First-principles data

Within DFT (PBEsol), a neutral Ga-on-N antisite in GaAlNP (P3m1) (36-atom cell, from the pure elements) is found to have a defect formation energy of 2.85 eV.

A neutral N-site vacancy (VN) (site 2 of 3) in ordered Sc₀.₈In₀.₂N (Immm) (vs. pure elements, 30 atoms/cell) was studied in MACE-MPA-0 (machine-learned potential), where its defect formation energy equals 2.24 eV.